Calculations on rhombohedral Bi<sub>3</sub>LaO<sub>12</sub>Pb<sub>2</sub>Sn<sub>2</sub> (space group R3, #146) with WC (remark: doubtful: it includes the strain energy of another functional's geometry) yield a mixing energy relative to SnBi<sub>2</sub>PbO<sub>6</sub> and SnLa<sub>2</sub>PbO<sub>6</sub> in the R3 structure of -0.863 meV/atom.